Simulation summary

When the etch step (*Ge)(*GeH)(*Si)SiH + H2O2(g) → (*GeH)(*Si)SiH(OH) + *Ge(OH) (H2O2 breaking the Si-Ge back bond) on (2×1)-reconstructed Si0.5Ge0.5(100) surface with each dimer atom terminated by one hydrogen atom (target Si bound before the step to H at 1.49 Å, another Si at 2.36 Å and two Ge neighbours at 2.40 and 2.45 Å, 2.40 Å bond severed, in-plane cell area 1.22 nm²) is calculated with HSE06-D3(BJ)//r2SCAN+rVV10 (remark: not checked against measurements; one random arrangement of the alloy), the energy change on forming the product from the separated reactants is -3.57 eV.
When (CH3)3CNH* dissociation into CH3C(CH3)NH* and CH3* on the Hf/N-terminated HfN(100) surface is calculated with RPBE//rev-vdW-DF2 (remark: not checked against measurements), the reaction energy relative to isolated adsorbed species, without coadsorbate interactions is 0.03 eV.
We ran rev-vdW-DF2 on r2SCAN+rVV10 geometries on the reaction Se-Se + H2S → Se-SH + H-Se of one molecule with one Se-Se bond in GeSe2 with an amorphous structure (at a single 2.34 Å bond chosen to give a low transition state, with the attacked Se bonded to 1 Se and 1 Ge and the departing Se bonded to 1 Se and 1 Ge at 102° to the bond) (remark: the same calculation in r2SCAN+rVV10 missed its lab check on reaction energies; a learned potential made the glass) and found that its ΔE_r with respect to the isolated gas molecule and the empty glass host (exothermic if < 0) is 0.64 eV.
We ran RPBE//r2SCAN+rVV10 on the reaction O-H* + O-ZnEt* → (O)2Zn* + C2H6 (later ligand exchange; following O-H* + ZnEt2 → O-ZnEt* + C2H6; the grafted Zn is bonded to two O of the surface) on amorphous InGaZnO4 with 6.9 OH per nm² (1.16 nm² cell) (remark: not checked against measurements; one patch of a glass that a learned potential made) and found that its reaction energy to the separated products at the best site found is 0.34 eV.
When the reaction O-H* + O-Pd(hfac)* → (O)2Pd* + Hhfac (later ligand exchange; following O-H* + Pd(hfac)2 → O-Pd(hfac)* + Hhfac; the grafted Pd is bonded to one O and one OH of the surface) on OH-functionalized amorphous SiO2 (4.1 groups/nm²) (lateral cell size 1.45 nm²) is calculated with HSE06-D3(BJ)//r2SCAN+rVV10 (remark: not checked against measurements; one patch of a glass that a learned potential made), the reaction energy to the separated products, at the best site found is 2.68 eV.
We ran RPBE//rev-vdW-DF2 on the elementary step SiHI* → SiI* + H* at the Si/Ti-terminated (0001) surface of Ti5Si3 (remark: not checked against measurements; the program warned about an electronic state) and found that its reaction energy relative to isolated adsorbed species, without coadsorbate interactions is -0.52 eV.
When the reaction HI* → H* + I* on Ir(111) precovered with 1.9 (Cp) per nm² (lateral cell area: 1.61 nm²) is calculated with RPBE//rev-vdW-DF2 (remark: not checked against measurements; the layer rearranges into a lower form than its reference; the layer has a lower arrangement that the search missed), the reaction energy relative to isolated adsorbed species, without coadsorbate interactions is -1.40 eV.
When the surface step SiCH3* → CH3* + Si* on the Ni termination of δ-Ni2Si(100) (cell axes b < a < c) covered beforehand with 2.9 PF3 per nm² (lateral cell area: 1.05 nm²) is calculated with RPBE//rev-vdW-DF2 (remark: not checked against measurements), the reaction energy relative to isolated adsorbed species, without coadsorbate interactions is 0.58 eV.
When SiH4_ads + I_ads → SiH3_ads + HI_ads on mixed Mo/Si-terminated tetragonal MoSi2(110) is calculated with rev-vdW-DF2 (remark: not checked against measurements), the reaction energy relative to isolated adsorbed species, without coadsorbate interactions is 1.21 eV.
When *Al(CH3)2Cl2 + *NiCl → *Al(CH3)Cl2 + *Ni(CH3)Cl on Al-terminated NiAl(100) is calculated with optB88-vdW//rev-vdW-DF2 (remark: this method puts whole depositions too far uphill), the reaction energy relative to isolated adsorbed species, without coadsorbate interactions is -0.80 eV.
When the reaction Si-C + HBr → Si-Br + H-C of one molecule with one Si-C bond in SiOCN glass (H atomic fraction 11%, model stoichiometry Si40O40N18C10H14) (one low-TS site: 2.03 Å Si–C bond, target Si with 1 O, 1 N and 2 C nearest neighbours, departing C with 4 Si nearest neighbours at angles of 99°, 115° and 116° to the bond) is calculated with PBE0-D3(BJ) on r2SCAN+rVV10 geometries (remark: the same calculation in r2SCAN+rVV10 missed its lab check on reaction energies; the glass is a bond-switching model), the ΔE_r with respect to the isolated gas molecule and the empty glass host (exothermic if < 0) is -0.08 eV.
We ran r2SCAN+rVV10 on the reaction H* + H* → H2(g) (recombinative desorption) at two top atoms that face each other across a trough (Ga-H and P-H) on GaP(110), otherwise clean (lateral cell size 1.25 nm²) (remark: not checked against measurements; a state may be no true minimum) and found that its energy of reaction to the adsorbed products, without desorption is 0.02 eV and its gaseous product desorption energy is 0.09 eV.
When the reaction SiH2(g) → SiH2* (addition to dangling bonds; one Si atom bonds to the bare site) at a bare C atom on diamond (110) (H-terminated apart from the reacting site) (next to an H-covered C atom, in-plane cell area 1.07 nm²) is calculated with RPBE//r2SCAN+rVV10 (remark: not checked against measurements; a structure isn't fully relaxed), the E(product) − E(separated reactants) is -1.55 eV.
We ran RPBE//rev-vdW-DF2 on the reaction AlH(CH3)2* → Al(CH3)2* + H* on Al/Sc-terminated Al3Sc(111) precovered with 2.5 (MeCp) per nm² (lateral cell area: 2.03 nm²) (remark: this method puts whole depositions too far uphill; the surface itself rearranges; the layer rearranges into a higher form than its reference, and a lower one may exist; may include a further rebuilding of the surface) and found that its reaction energy relative to isolated adsorbed species, without coadsorbate interactions is -0.17 eV.
We ran RPBE//rev-vdW-DF2 on the reaction H2* → 2 H* on Si-terminated PtSi(011) (axes b < a < c) precovered with 5.1 CH3 per nm² (lateral cell area: 1.58 nm²) (remark: not checked against measurements) and found that its reaction energy relative to isolated adsorbed species, without coadsorbate interactions is 0.45 eV.
We ran HSE06-D3(BJ)//r2SCAN+rVV10 with a ωB97M-V cluster correction on the etch step (*Ge)GeBr3 + HBr(g) → *GeH + GeBr4(g) (HBr breaking the last Ge-Ge back bond; once the site has reacted with 2 Br2) on Ge(100)-(2×1), with one Br on each dimer atom (1.28 nm² cell) (remark: not checked against measurements; includes the strain of a crowded layer; may include the relief of strain in an etched pit; other bonds change too) and found that its ΔE (separated reactants → separated products) is -2.13 eV, its ΔE (separated reactants → adsorbed products) is -2.52 eV and its desorption energy of the gas-phase product is 0.39 eV.